Formula  System  Functional  Remark  Reaction energy of the ligand's uptake [eV]
LiF(100) surface  reaction Li* + F* + Al(CH3)3(g) → Li(CH3)* + AlF(CH3)2(g) at a top Li atom (originally bonded to 5 F), 1.18 nm² cell  RPBE//r2SCAN+rVV10  not checked against measurements  1.56
chlorinated m-HfO2(-111), Cl areal density 9.2 × 10¹⁴ cm⁻²  reaction Hf(CH3)* + Cl* + CH4(g) → Hf(CH3)2* + HCl(g) at a top Hf atom (originally bonded to 4 O and 3 Cl), 1.31 nm² cell  rev-vdW-DF2//r2SCAN+rVV10  not checked against measurements; includes the strain of a crowded layer; may include a rearrangement of the surface  2.12
amorphous AlOF  reaction Al(NMe2)2* + F* + HNMe2(g) → Al(NMe2)3* + HF(g) at a top Al atom (originally bonded to 4 F and 2 O), in a rebuilt form of the surface, 1.39 nm² cell  r2SCAN+rVV10  not checked against measurements; a state may be metastable; one site of one small amorphous model  3.11
CuCl(110) surface  reaction Cu(CNCH3)* + CNCH3(g) → Cu(CNCH3)2* at a top Cu atom (originally bonded to 3 Cl), 1.60 nm² cell  rev-vdW-DF2//r2SCAN+rVV10  not checked against measurements; the whole slab distorted, so it may not be the real surface  -1.19
CoCl2(10-14) surface  reaction Co(hfac)* + Cl* + Hhfac(g) → Co(hfac)2* + HCl(g) at a top Co atom (originally bonded to 5 Cl), 1.49 nm² cell  r2SCAN+rVV10  not checked against measurements; crowded by its periodic images  -0.01
α-AlF3 (11-20)  reaction AlH* + F* + H2(g) → AlH2* + HF(g) at a top Al atom (originally bonded to 5 F), 1.39 nm² cell  rev-vdW-DF2//r2SCAN+rVV10  not checked against measurements  2.16
GaN(0001), with three F for every four top Ga atoms  reaction Ga* + F* + Sn(acac)2(g) → Ga(acac)* + SnF(acac)(g) at a top Ga atom (originally bonded to 3 N and 3 F), 1.40 nm² cell  ωB97M-V//r2SCAN+rVV10  not checked against measurements; the polar slab has an unscreened field  -1.90
(100) surface of β-ZrF4  reaction ZrH* + F* + H2(g) → ZrH2* + HF(g) at a top Zr atom (originally bonded to 6 F), 1.54 nm² cell  ωB97M-V//r2SCAN+rVV10  not checked against measurements  2.06